Computed values

Calculations on manganese platinum telluride (MnPtTe₄) in P2/m with r2SCAN yield a magnetization M of 0.52 μB per atom.
With LDA, we obtain for an O atom occupying a N lattice site (site 1 of 4) in ordered Hf₀.₁₂₅Zr₀.₈₇₅N in P-6m2 (x_O = 12.5%) a density of electronic states g(E) within roughly 0.4 eV on either side of the Fermi level of 0.303 states/eV per atom.
With MS1, we obtain for calcium magnesium selenide (Ca₅MgSe₆) in P-62m a cell volume per atom of 31.4 Å3/atom.
With HSE06, we obtain for a neutral Sc-on-Ni antisite in MgSc2Ni in P4/mmm (32-atom cell) a density of electronic states g(E) within roughly 0.4 eV on either side of the Fermi level of 0.554 states/eV per atom.
Calculations on the (100) surface of Hf2CN in P4/nmm (4.8 Å film) with r2SCAN yield a γ_surf of 3.66 J/m².
With PET-OMat-S (machine-learned potential), we obtain for MgCd₆SeTe₆ in R3m an isotropic shear modulus μ (Hill approximation) of 13.39 GPa, an isotropic Young's modulus in the Voigt–Reuss–Hill (VRH) scheme of 35.69 GPa, a c11 of 56.61 GPa, a c12 of 26.35 GPa, a c13 of 22.99 GPa and a c33 of 62.07 GPa.
Calculations on Cd2Zn2S3Te in P3m1 with HSE06 (remark: doubtful) yield a computed maximum bandgap in the neighbourhood of the Fermi energy of 0.439 eV.
With PET-MAD-S 1.6 (machine-learned potential), we obtain for intermetallic MgIr₄ in I4/m an isotropic shear modulus μ (Hill approximation) of 139.7 GPa, an isotropic Young's modulus in the Voigt–Reuss–Hill (VRH) scheme of 341.2 GPa, a c11 of 354.6 GPa, a c12 of 121.0 GPa, a c13 of 131.1 GPa and a c33 of 359.9 GPa.
Calculations on the (110) intermetallic Ti₄MnRh₃ surface in P4/mmm (4.2 Å thin film) with r2SCAN yield a γ_surf of 2.15 J/m².
Calculations on neutral interstitial Se in ordered CdS₀.₃₇₅Se₀.₆₂₅ in P3m1 (48 atoms/cell) with r2SCAN yield a maximum host-atom displacement Δr_max of 1.135 Å.
With PBEsol, we obtain for the (110) intermetallic W₃Mo₄ surface in C2/m (4.3 Å thin film) a computed VBM–CBM gap of 0.00 eV.
Calculations on a neutral Si-on-Fe antisite defect in Ca₃Fe₃Si₂SbO₁₄ in P321 (46 atoms/cell) with PBE0-1/3 (remark: not the ground state) yield a computed maximum bandgap in the neighbourhood of the Fermi energy of 3.716 eV, a computed highest occupied to lowest unoccupied eigenvalue gap of 1.140 eV, a net spin magnetisation per cell of 24 μ_B and a maximum atom-resolved spin moment of 4.075 μ_B.